Computed values

According to WC, GaAl$_{2}$P$_{2}$Sb (I$\bar{4}$m2) has a hole effective mass (harmonic mean over directions) of 0.220 m0.

At the TASK level, AlB$_{4}$N$_{5}$ (Imm2) (remark: doubtful) shows a hole effective mass (harmonic mean over directions) of 0.696 m0.

According to PBEsol+D3, KTl$_{3}$F$_{4}$ (Pm) has a hole effective mass (harmonic mean over directions) of 0.786 m0.

According to TASK, Al$_{6}$BAs$_{7}$ (R3m) has a hole effective mass (harmonic mean over directions) of 0.260 m0.

At the BEEF-vdW level, B$_{5}$N$_{2}$P$_{2}$As (Cm) (remark: doubtful) shows a hole effective mass (harmonic mean over directions) of 0.354 m0.

According to optB88-vdW, Sc$_{3}$BiSe$_{4}$Te$_{2}$ (Cm) has a hole effective mass (harmonic mean over directions) of 0.586 m0.

At the r2SCAN level, Sc$_{2}$ZnO$_{4}$ (R3m) shows a hole effective mass (harmonic mean over directions) of 1.113 m0.

According to LDA, YRhH$_{6}$ (R$\bar{3}$m) has a hole effective mass (harmonic mean over directions) of 0.211 m0.